Task: estimate the LAK on r²SCAN geometries result for an H atom (neighbours Zn at 1.63 Å (which has 3 O), Zn at 1.65 Å (3 O); nearest O at 2.89 and 2.91 Å) at an O vacancy holding one H (charge -1; as H on metal; the missing O was bonded to 1 In and 2 Zn; nearest metals Zn at 1.9 Å, Zn at 2.0 Å, In at 2.4 Å, In at 2.7 Å and Zn at 2.8 Å) in amorphous In-Ga-Zn oxide (In:Ga:Zn = 5:1:6) (remark: such values missed their lab check, which had only other elements; a learned potential made the glass; metals trap two of the electrons, and in HSE06 such forms are almost never as stable as charge +1).
Answer: C_Q(²H) 0.087 MHz and quadrupole asymmetry parameter η 0.22

Task: estimate the LAK on r²SCAN geometries result for an H atom (neighbours In at 1.91 Å (which has 5 O), In at 1.91 Å (3 O); nearest O at 2.46 and 2.51 Å) at an O vacancy holding two H (charge 0; as two H on metals; the missing O was bonded to 4 In; nearest metals In at 2.1 Å, In at 2.2 Å, In at 2.4 Å, In at 2.9 Å and In at 3.9 Å) in glassy In₂O₃ (remark: such values missed their lab check, which had only other elements; a learned potential made the glass).
Answer: C_Q(²H) 0.041 MHz and quadrupole asymmetry parameter η 0.60

Q: What does r2SCAN meta-GGA give for an H atom (neighbours Zn at 1.75 Å (which has 3 O), Ga at 1.76 Å (3 O); nearest O at 2.45 and 2.50 Å) at an O vacancy with one H 3.0 Å away (charge -1; as H on metal; the missing O was bonded to 2 Ga and 2 Zn; the metals nearest to the vacant site are Ga at 1.1 Å, Ga at 1.7 Å, Zn at 2.5 Å, Ga at 3.2 Å and Zn at 3.4 Å) in amorphous gallium-zinc oxide (2:1 Ga:Zn) (remark: such values missed their lab check, which had only other elements; a learned potential made the glass; metals trap two of the electrons; includes a lasting rearrangement of the glass)?
A: The C_Q(²H) is 0.049 MHz and the quadrupole asymmetry parameter η is 0.58.

Q: What does HSE06 on r²SCAN geometries give for an H atom (neighbours In at 1.84 Å (which has 5 O), In at 1.86 Å (5 O); nearest O at 2.40 and 2.53 Å; H at 2.20 Å) at an O vacancy holding two H (charge 0; as two H on metals; the missing O was bonded to 3 In and 1 Ga; nearest metals In at 2.1 Å, Ga at 2.2 Å, In at 2.3 Å, In at 2.4 Å and In at 3.3 Å) in amorphous In-Ga oxide (In:Ga = 3:1) (remark: such values missed their lab check, which had only other elements; a learned potential made the glass)?
A: The C_Q(²H) is 0.085 MHz and the quadrupole asymmetry parameter η is 0.07.

Q: What does LAK on r²SCAN geometries give for an H atom (neighbours Ga at 1.62 Å (which has 3 O), Zn at 1.87 Å (3 O); nearest O at 2.76 and 2.91 Å) at an O vacancy holding one H (charge +1; as H on metal; the missing O was bonded to 2 Ga and 1 Zn; nearest metals Ga at 1.7 Å, Zn at 2.1 Å, Ga at 2.4 Å, Zn at 3.5 Å and Zn at 3.6 Å) in amorphous In-Ga-Zn oxide (In:Ga:Zn = 1:1:2) (remark: such values missed their lab check, which had only other elements; a learned potential made the glass)?
A: The C_Q(²H) is 0.067 MHz and the quadrupole asymmetry parameter η is 0.36.

Task: estimate the r2SCAN meta-GGA result for an H atom (neighbours Zn at 1.68 Å (which has 4 O), Zn at 1.73 Å (3 O); nearest O at 2.60 and 2.70 Å) at an O vacancy holding two H (charge 0; as two H on metals; the missing O was bonded to 2 In and 2 Zn; nearest metals In at 2.1 Å, Zn at 2.2 Å, Zn at 2.4 Å, In at 2.8 Å and Zn at 3.0 Å) in amorphous indium-zinc oxide (1:2 In:Zn) (remark: such values missed their lab check, which had only other elements; a learned potential made the glass; includes a lasting rearrangement of the glass).
Answer: C_Q(²H) -0.039 MHz and quadrupole asymmetry parameter η 0.80

Task: estimate the HSE06 on r²SCAN geometries result for an H atom (of a hydroxyl; nearest O at 1.040 and 1.42 Å; its O has Ga at 1.87 Å (which has 5 O), In at 2.19 Å (6 O)) at interstitial H (charge +1; as a hydroxyl; nearest metals Ga at 2.3 Å, Ga at 2.5 Å, In at 2.5 Å, Ga at 2.6 Å and Ga at 3.0 Å) in amorphous indium-gallium oxide (1:5 In:Ga) (remark: such values missed their lab check, which had only other elements; a learned potential made the glass).
Answer: C_Q(²H) 0.116 MHz and quadrupole asymmetry parameter η 0.09

Q: What does HSE06 on r²SCAN geometries give for an H atom (neighbours Zn at 1.53 Å (which has 2 O); nearest O at 3.10 and 3.13 Å) at an O vacancy with one H 3.0 Å away (charge -1; as H on metal; the missing O was bonded to 2 In and 1 Zn; the metals nearest to the vacant site are In at 1.4 Å, In at 2.4 Å, Zn at 2.6 Å, Ga at 3.1 Å and In at 3.7 Å) in amorphous InGaZnO4 of low density (4.75 g/cm³) (remark: such values missed their lab check, which had only other elements; a learned potential made the glass; metals trap two of the electrons, and in HSE06 such forms are almost never as stable as charge +1)?
A: The C_Q(²H) is 0.074 MHz and the quadrupole asymmetry parameter η is 0.03.

Task: estimate the LAK on r²SCAN geometries result for an H atom (neighbours Ga at 1.67 Å (which has 4 O), In at 2.05 Å (5 O); nearest O at 2.52 and 2.63 Å) at an O vacancy holding one H (charge +1; as H on metal; the missing O was bonded to 1 In, 1 Ga and 1 Zn; nearest metals Ga at 1.7 Å, In at 2.0 Å, Zn at 3.2 Å, Ga at 3.2 Å and In at 3.7 Å) in amorphous In-Ga-Zn oxide (In:Ga:Zn = 3:2:1) (remark: such values missed their lab check, which had only other elements; a learned potential made the glass; includes a lasting rearrangement of the glass).
Answer: C_Q(²H) 0.057 MHz and quadrupole asymmetry parameter η 0.41

Task: estimate the r2SCAN meta-GGA result for an H atom (of a hydroxyl; nearest O at 0.968 and 2.08 Å; its O has In at 2.15 Å (which has 5 O), In at 2.38 Å (4 O)) at interstitial H (charge -1; as a hydroxyl; nearest metals In at 2.8 Å, In at 2.8 Å, In at 3.0 Å, In at 3.0 Å and In at 3.2 Å) in amorphous indium-gallium oxide (2:1 In:Ga) (remark: such values missed their lab check, which had only other elements; a learned potential made the glass; metals trap two of the electrons, and in HSE06 such forms are almost never as stable as charge +1; includes a lasting rearrangement of the glass).
Answer: C_Q(²H) 0.293 MHz and quadrupole asymmetry parameter η 0.07

Q: What does LAK on r²SCAN geometries give for an H atom (neighbours Zn at 1.86 Å (which has 3 O), Zn at 1.90 Å (4 O), In at 1.90 Å (4 O); nearest O at 2.46 and 2.65 Å) at an O vacancy holding one H (charge +1; as H on metal; the missing O was bonded to 2 In and 2 Zn; nearest metals In at 1.9 Å, Zn at 2.0 Å, Zn at 2.2 Å, In at 3.0 Å and Ga at 3.0 Å) in amorphous indium gallium zinc oxide with an atomic ratio of In:Ga:Zn = 1:1:4 (remark: such values missed their lab check, which had only other elements; a learned potential made the glass; the sign means little, as η is near 1)?
A: The C_Q(²H) is 0.042 MHz and the quadrupole asymmetry parameter η is 0.90.

Q: What does HSE06 on r²SCAN geometries give for an H atom (of a hydroxyl; nearest O at 0.980 and 2.31 Å; its O has Ga at 1.91 Å (which has 4 O), Zn at 2.06 Å (4 O), Zn at 2.15 Å (4 O)) at interstitial H (charge -1; as a hydroxyl; nearest metals Ga at 2.4 Å, Zn at 2.4 Å, Zn at 2.5 Å, Zn at 2.6 Å and Zn at 2.7 Å) in amorphous gallium-zinc oxide (1:2 Ga:Zn) (remark: such values missed their lab check, which had only other elements; a learned potential made the glass; metals trap two of the electrons, and in HSE06 such forms are almost never as stable as charge +1)?
A: The C_Q(²H) is 0.256 MHz and the quadrupole asymmetry parameter η is 0.06.

Task: estimate the HSE06 on r²SCAN geometries result for an H atom (of a hydroxyl; nearest O at 0.991 and 1.56 Å; its O has Ga at 1.92 Å (which has 4 O), Ga at 2.13 Å (5 O), In at 2.42 Å (6 O)) at interstitial H (charge -1; as a hydroxyl; nearest metals Ga at 2.4 Å, Ga at 2.5 Å, Ga at 2.6 Å, Ga at 2.6 Å and In at 2.8 Å) in amorphous In-Ga oxide (In:Ga = 1:2) (remark: such values missed their lab check, which had only other elements; a learned potential made the glass; metals trap two of the electrons, and in HSE06 such forms are almost never as stable as charge +1; includes a lasting rearrangement of the glass).
Answer: C_Q(²H) 0.204 MHz and quadrupole asymmetry parameter η 0.09

Task: estimate the LAK on r²SCAN geometries result for an H atom (neighbours Ga at 1.63 Å (which has 3 O), In at 1.96 Å (4 O); nearest O at 2.59 and 2.60 Å) at interstitial H (charge -1; as H on metal; nearest metals Ga at 1.6 Å, In at 2.0 Å, Zn at 3.0 Å, Ga at 3.1 Å and In at 3.5 Å) in amorphous indium gallium zinc oxide with an atomic ratio of In:Ga:Zn = 2:3:1 (remark: such values missed their lab check, which had only other elements; a learned potential made the glass; usually not the lowest form at this charge; includes a lasting rearrangement of the glass).
Answer: C_Q(²H) 0.073 MHz and quadrupole asymmetry parameter η 0.31

Q: What does LAK on r²SCAN geometries give for an H atom (of a hydroxyl; nearest O at 0.968 and 2.11 Å; its O has In at 2.13 Å (which has 6 O), In at 2.29 Å (5 O), In at 2.36 Å (6 O)) at interstitial H (charge +1; as a hydroxyl; nearest metals In at 2.5 Å, In at 2.6 Å, In at 2.7 Å, In at 2.8 Å and In at 3.2 Å) in amorphous indium-zinc oxide (5:1 In:Zn) (remark: such values missed their lab check, which had only other elements; a learned potential made the glass)?
A: The C_Q(²H) is 0.292 MHz and the quadrupole asymmetry parameter η is 0.04.

Task: estimate the HSE06 on r²SCAN geometries result for an H atom (neighbours In at 1.87 Å (which has 4 O), In at 2.03 Å (5 O); nearest O at 2.34 and 2.46 Å) at interstitial H (charge -1; as H on metal; nearest metals In at 1.9 Å, In at 2.0 Å, Zn at 2.5 Å, Zn at 2.8 Å and In at 3.0 Å) in amorphous indium-zinc oxide (2:1 In:Zn) (remark: such values missed their lab check, which had only other elements; a learned potential made the glass; usually not the lowest form at this charge).
Answer: C_Q(²H) 0.036 MHz and quadrupole asymmetry parameter η 0.67

Q: What does HSE06 on r²SCAN geometries give for an H atom (of a hydroxyl; nearest O at 0.965 and 2.40 Å; its O has In at 2.28 Å (which has 6 O), In at 2.41 Å (6 O), In at 2.48 Å (6 O)) at interstitial H (charge +1; as a hydroxyl; nearest metals In at 2.7 Å, Zn at 2.7 Å, Zn at 2.8 Å, In at 2.8 Å and In at 2.9 Å) in amorphous In-Ga-Zn oxide (In:Ga:Zn = 4:1:1) (remark: such values missed their lab check, which had only other elements; a learned potential made the glass)?
A: The C_Q(²H) is 0.311 MHz and the quadrupole asymmetry parameter η is 0.04.

Q: What does r2SCAN meta-GGA give for an H atom (of a hydroxyl; nearest O at 0.963 and 2.45 Å; its O has Ga at 1.92 Å (which has 5 O), Zn at 2.04 Å (5 O)) at interstitial H (charge -1; as a hydroxyl; nearest metals Zn at 2.5 Å, Ga at 2.5 Å, Ga at 2.5 Å, Ga at 2.6 Å and Ga at 2.8 Å) in amorphous Ga-Zn oxide (Ga:Zn = 5:1) (remark: such values missed their lab check, which had only other elements; a learned potential made the glass; metals trap two of the electrons; includes a lasting rearrangement of the glass)?
A: The C_Q(²H) is 0.310 MHz and the quadrupole asymmetry parameter η is 0.04.